Calculated properties

With r2SCAN meta-GGA, we obtain for the oxygen vacancy complexed with chlorine in the vicinity of the interface of amorphous Al₂O₃ with bixbyite-type In₂O₃(001) (1.9 Å into the amorphous Al2O3 from interface 1) (remark: one site in one model; shallow levels aren't counted) a stable charge across the gap of bixbyite In2O3 of 1 e.